- ZB GaAs, Si_{As}–Se_{As} center: r²SCAN ΔE relative to the closest pair (lowest found, q = 0, d = 5.67 Å) 0.08 eV
- hexagonal GaN, P_{N}–P_{N} center: r²SCAN ΔE relative to the closest pair (lowest found, q = 0, d = 4.5 Å) -0.08 eV
- wurtzite AlN, Zn_{Al}–O_{N} center: r²SCAN ΔE relative to the closest pair (lowest found, q = 0, d = 3.08 Å) 0.58 eV, ΔE relative to the closest pair (lowest found, q = 0, d = 3.64 Å) 0.63 eV, ΔE relative to the closest pair (lowest found, q = 0, d = 4.37 Å) 0.62 eV
- monoclinic HfO2, V_{O}–Y_{Hf} center: r²SCAN ΔE relative to the closest pair (lowest found, q = +1, d = 4.87 Å) 0.48 eV, ΔE relative to the closest pair (lowest found, q = +1, d = 4.98 Å) 0.46 eV